Calculated properties

compound, space group, theory, calculated band gap [eV]
rhombohedral V9Pt intermetallic, No. 166, GGA-PBE, 0.00
orthorhombic Al3As2P, No. 36, HSE, 2.48
cubic CuGaCl4 (copper gallium chloride), No. 218, DD-r2SCANH with spin-orbit coupling, 6.47
hexagonal Sr3Ca3IrPt2 intermetallic, No. 174, r²SCAN, 0.00
PbTiF6, R-3m, DD-r2SCANH with spin-orbit coupling, 7.57
cubic ZrOS, -, r²SCAN, 2.84
La2GdYO6, Pm, r²SCAN, 4.36
monoclinic LiInW2O8 (lithium indium tungsten oxide), No. 15, r²SCAN, 3.59